[HSE06@PBE] In2AlSb3 in I-4m2, (100)-oriented surface, film thickness 9.1 Å: electron affinity = 3.65 eV
[optB88-vdW] 2H-TaS2, selenium substituting for sulfur (Se(S)), site fraction 1/16 (remark: doubtful): density of states within about 0.4 eV of the Fermi level = 0.609 states/eV per atom